{"formula": "ordered PbHf₀.₅Zr₀.₅O₃", "sg": "P4/mmm, no. 123", "xc": "GGA-PBEsol", "V/N [Å³ per atom]": 14}